{"formula": "zirconium orthogermanate", "sg": "Cmmm, No. 65", "case": "at p = 1.5 GPa", "xc": "PBEsol", "distance from zirconium to the furthest atom in its first coordination sphere [Å]": 2.107, "relative volume change [%]": -0.676}
{"formula": "Zr8CN7", "sg": "C2/m, No. 12", "case": "+2.4% uniaxial strain parallel to [100]", "xc": "PBE", "distance from zirconium to the furthest atom in its first coordination sphere [Å]": 2.354, "mean lateral strain ε_lat [%]": -0.608}
{"formula": "ZrPtSi2", "sg": "Pmn2_1, No. 31", "case": "(001) in-plane biaxial strain of +3%", "xc": "PBEsol", "distance from zirconium to the furthest atom in its first coordination sphere [Å]": 3.621, "lattice strain perpendicular to the (001) planes [%]": -2.463}
{"formula": "Zr2N2O", "sg": "P21/m", "case": "+3% biaxial strain in the (001) plane", "xc": "PBE", "distance from zirconium to the furthest atom in its first coordination sphere [Å]": 2.454, "lattice strain perpendicular to the (001) planes [%]": -2.199}
{"formula": "Zr4HfO10", "sg": "Immm, No. 71", "case": "at p = 6 GPa", "xc": "r²SCAN", "distance from zirconium to the furthest atom in its first coordination sphere [Å]": 2.189, "relative volume change [%]": -2.181}
{"formula": "hafnium zirconate", "sg": "Pc, No. 7", "case": "-1% uniaxial strain parallel to [100]", "xc": "PBE", "distance from zirconium to the furthest atom in its first coordination sphere [Å]": 2.288, "mean lateral strain ε_lat [%]": 0.267}
{"formula": "Pb2ZrSnO6", "sg": "Pmm2, No. 25", "case": "(010) in-plane biaxial strain of +1.2%", "xc": "PBEsol", "distance from zirconium to the furthest atom in its first coordination sphere [Å]": 2.262, "lattice strain perpendicular to the (010) planes [%]": -0.741}
{"formula": "HfZr2TiO8", "sg": "Cmmm, No. 65", "case": "(001) in-plane biaxial strain of -1%", "xc": "PBE", "distance from zirconium to the furthest atom in its first coordination sphere [Å]": 2.105, "lattice strain perpendicular to the (001) planes [%]": 0.656}